DFT results

Formula & Space group & Functional & Result & expt. \\
\hline
NdSb & Fm-3m & r²SCAN+rVV10 & density 6.84 g/cm³; formation energy ΔEcp relative to the most competing phases -262 meV per atom; total DOS at the Fermi energy 0.11 per eV per atom & - \\
Sc2Zr2Ge3Se & Cmcm & r2SCAN & density 6.13 g/cm³; cohesive energy per atom 5.32 eV per atom; total DOS at the Fermi energy 0.472 per eV per atom & - \\
hexagonal CoPdO2 & #194 & r²SCAN+U & density 7.98 g/cm³; formation energy ΔEcp relative to the most competing phases -12 meV per atom; total DOS at the Fermi energy 0.12 per eV per atom & - \\
monoclinic HfMo6S14I4Br2Cl6 & #12 & r²SCAN+D4 & density 3.91 g/cm³; formation energy ΔEcp relative to the most competing phases 23 meV per atom & - \\
rhombohedral PbZn(BO3)2 & #148 & r²SCAN+rVV10 & density 6.42 g/cm³; formation energy ΔEcp relative to the most competing phases 14 meV per atom; cohesive energy per atom 5.43 eV per atom & - \\
Hf2Zr2Si7P & C2/m & r2SCAN & density 6.38 g/cm³; formation energy ΔEcp relative to the most competing phases 81 meV per atom; cohesive energy per atom 5.64 eV per atom; total DOS at the Fermi energy 0.27 per eV per atom & - \\
triclinic ZnMoO4 & - & r2SCAN & density 4.34 g/cm³; formation energy ΔEcp relative to the most competing phases -24 meV per atom; cohesive energy per atom 5.06 eV per atom & density 4.34 g/cm³ \\
monoclinic Cu3AsSe2S2 & #5 & r2SCAN & density 5.14 g/cm³; formation energy ΔEcp relative to the most competing phases 24 meV per atom; cohesive energy per atom 3.42 eV per atom; total DOS at the Fermi energy 0.14 per eV per atom & - \\